Task: estimate the PBEsol result for TiSiC₂ (P3m1, No. 156) (+0.75% uniaxial strain along [11-20]).
Answer: hole mass (harmonic mean over directions) 0.327 m_e, shear modulus (Hill average) 77.59 GPa, Young's modulus (Hill average) 202.9 GPa, energy relative to the unstrained cell 0.464 meV/atom and uniaxial stress, positive in tension 1.761 GPa

Task: estimate the LDA result for indium(I) chloride (InCl) (Cmcm, No. 63).
Answer: hole mass (harmonic mean over directions) 0.256 m_e